Simulation summary

With transition-state theory on rev-vdW-DF2//r2SCAN+rVV10, we obtain for the reaction HfCl4 → HfCl3* + Cl* at a full inhibitor layer of butanal (bound by butanal → C4H7O* + ½ H2; 5.6 per nm²), less one molecule per cell, on bare TiN(100) (1.78 nm² cell, gas at 10 Pa) (remark: not checked against measurements; from a constrained structure, not a true saddle; other bonds change too; the top may be a constrained point on the way into the layer; with estimated vibrations) a log10 of net reaction events per site per second at 150 °C, disregarding competing reactions of -6.1, a log10 of net reaction events per site per second at 250 °C, disregarding competing reactions of -5.1 and a log10 of net reaction events per site per second at 350 °C, disregarding competing reactions of -4.4. With transition-state theory on rev-vdW-DF2//r2SCAN+rVV10, we obtain for the reaction O-H* + Hf(NMe2)4 → O-Hf(NMe2)3* + HNMe2 (Hf(NMe2)4 = tetrakis(dimethylamido)hafnium) at a full inhibitor layer of FC6H4NH2 (bound by FC6H4NH2 + OH* → C6H5NF* + H2O; 3.3 per nm²), less one molecule per cell, on amorphous HfO2 with 6.7 OH/nm² (1.19 nm² supercell, gas pressure 10 Pa) (remark: not checked against measurements; one patch of a glass that a learned potential made; with estimated vibrations) a log10 of net reaction events per site per second at 150 °C, disregarding competing reactions of -3.6, a log10 of net reaction events per site per second at 250 °C, disregarding competing reactions of -4.1 and a log10 of net reaction events per site per second at 350 °C, disregarding competing reactions of -4.4. Calculations on the reaction [C8H20NSi]* + Ru(EtCp)2 → EtCp* + [C8H20NSi]Ru(EtCp)* (Ru(EtCp)2 = bis(ethylcyclopentadienyl)ruthenium) at a full inhibitor layer of butyl(dimethylamino)dimethylsilane (bound by SiMe2(nBu)(NMe2) → SiC8H20N* + ½ H2; 1.3 per nm²) on bare Cu(111) (1.48 nm² cell, gas at 10 Pa) with transition-state theory on r2SCAN+rVV10 (remark: not checked against measurements; an unconfirmed saddle; the product can fall back, so it assumes a further step that takes 1 s; with estimated vibrations) yield a log10 of net reaction events per site per second at 150 °C, disregarding competing reactions of -32.3, a log10 of net reaction events per site per second at 250 °C, disregarding competing reactions of -28.6 and a log10 of net reaction events per site per second at 350 °C, disregarding competing reactions of -26.0. With transition-state theory on ωB97M-V//r2SCAN+rVV10, we obtain for the reaction O-H* + Mo(MeCp)(CO)2(NO) → O-Mo(CO)2(NO)* + MeCpH (Mo(MeCp)(CO)2(NO) = dicarbonyl(methylcyclopentadienyl)(nitrosyl)molybdenum) at a full inhibitor layer of (dimethylamino)trimethylsilane (bound by SiMe3(NMe2) + H* → SiC3H9* + C2H7N; 2.8 per nm²) on amorphous SiO2 with 4.1 OH/nm² (1.45 nm² supercell, gas pressure 10 Pa) (remark: not checked against measurements; a higher saddle may lie on the way; a structure isn't fully relaxed; from a constrained structure, not a true saddle; one patch of a glass that a learned potential made; the slab has a lower form; with estimated vibrations) a log10 of net reaction events per site per second at 150 °C, disregarding competing reactions of -39.5, a log10 of net reaction events per site per second at 250 °C, disregarding competing reactions of -32.2 and a log10 of net reaction events per site per second at 350 °C, disregarding competing reactions of -27.2.